DFT results

Calculations on an ordered monolayer of the amine C8H19N (R-NH2 → RNH2*, R = octyl) on bare TiC(100) (4.29 molecules per nm², 2 per cell) with BEEF-vdW on rev-vdW-DF2 geometries (remark: this kind of calculation missed its lab check; such changes were mostly too negative) yield a change in work function on coating of -2.12 eV.
With TASK on r2SCAN+rVV10 geometries, we obtain for a T-phase (P4mm) PbZr0.5Ti0.5O3 (001) layer between two grounded Rh (001) contacts (16 cation planes thick, ending in (Zr,Ti)O2 below and PbO above, ordered alloy, fcc Rh strained to fit the film, single domain, polarized away from the top interface) (remark: not checked against measurements; the electrode is strained by up to 6.0%; an interface reacted) an out-of-plane electric field in the film (negative if it opposes the polarization) of -1.4 MV/cm.
With DFT-HSE06, we obtain for Ni at an interstitial site in monoclinic hafnium oxide [P2_1/c, no. 14] (net spin 1 μB at charge +1 and 0 μB at charge 0) a transition level above valence band (+1/0) of 4.56 eV and a transition level below conduction band (+1/0) of 1.16 eV.
Calculations on the reaction HfH* + F* + H2(g) → HfH2* + HF(g) at the added Hf atom (originally bonded to 6 F) on HfF4(100) with one added HfF4 unit (1.52 nm² cell) with ωB97M-V//r2SCAN+rVV10 (remark: not checked against measurements) yield a reaction energy of the ligand's uptake of 2.08 eV.
With PBEsol ΔSCF on r2SCAN+rVV10 geometries, we obtain for a surface N atom (bonded to 5 Ti, and to Si of the adsorbate; 0.3 Å above the adsorbate-free surface's top heavy atom) beside intact adsorbed Si(nPr)(OMe)3 on clean (100)-oriented TiN surface (coverage 0.56 per nm²) (remark: its lab check passed, but had no case like this) a core-level N 1s binding energy (from the Fermi level, calibrated to one measured line) of 397.43 eV and a core-level N 1s binding-energy shift (relative to the substrate's own line) of 0.00 eV.
Calculations on a single Zn adatom at a close-packed step on the Rh(100) surface with r2SCAN+rVV10 (remark: the program warned about an electronic state; the slab's magnetism may be an artefact) yield an energy at the step's foot relative to the terrace of -0.328 eV.
With DFT-r2SCAN, we obtain for an O atom (bonded to 3 In and 1 Ga; 3.00 Å from the defect) at an O vacancy (charge 0; the missing O was bonded to 2 In and 1 Ga; nearest metals In at 1.5 Å, In at 1.8 Å, Ga at 2.2 Å, In at 3.6 Å and Ga at 3.7 Å) in amorphous In-Ga-Zn oxide (In:Ga:Zn = 3:2:1) (remark: such values missed their lab check; a learned potential made the glass; the structure isn't a minimum in HSE06) a quadrupole coupling C_Q of ¹⁷O of -3.11 MHz and a field-gradient asymmetry η of 0.35.
With DFT-HSE06, we obtain for an Ir atom occupying a Si lattice site in alpha-quartz silica [P3_221, no. 154] (charge -1, spin 1, about C2 symmetry) a net spin on all the Ir atoms of 1.44 electrons, a net spin on all the O atoms of 0.56 electrons and a net spin on all the Si atoms of 0.01 electrons.